Compound; System; Functional; Remark; Δm*_opt/m*_opt due to SOC (undoped host, rigid bands, same p) [%]
heavily doped InAs (F-43m) with 3.7% substitution of In by Mg ([Mg] = 6.6×10²⁰ cm⁻³); ordered neutral dopants, lattice constants fixed at pristine r2SCAN+rVV10 values; DFT (r2SCAN); the same calculation in HSE06 missed its lab check; 23